First-principles data

HSE06 ΔSCF predicts that a Hf atom (bonded to 6 O at 2.07 to 2.37 Å; 2.0 Å from the defect's centre; 4.2 Å into the monoclinic HfO2 from the interface) at an O vacancy (charge -2; 5.9 Å into the monoclinic HfO2 from the interface) in a stack of (001)-oriented monoclinic HfO₂ on amorphous SiO₂ (remark: atoms' shifts narrowly missed their lab check; one small model of the interface; the frozen core made Hf's shifts 21% too large in test molecules) has a Hf 4f core-level shift relative to the same atom in the defect-free structure of -2.38 eV.